Compound & Symmetry & Theory & net spin moment [Bohr magnetons per atom] \\
\hline
LiAgUBr6 & Pnn2, No. 34 & r2SCAN+U & 0.22 \\
Ni5GaTe2 & I4/mmm, No. 139 & r2SCAN+rVV10 & 0.00 \\